Calculations on a surface Zn atom (bonded to 2 O and 2 F, and to O of the adsorbate; 2.6 Å below the adsorbate-free surface's top heavy atom) beside intact adsorbed acetic acid on wurtzite ZnO(10-10) face after fluorination to 11.9 F atoms per nm² (coverage 0.75 per nm²) with PBEsol ΔSCF on r2SCAN+rVV10 geometries (remark: its lab check passed, but had no case like this; the surface is metastable, as it has a lower form) yield a Zn 2p3/2 core-level shift with respect to the substrate line of 0.40 eV.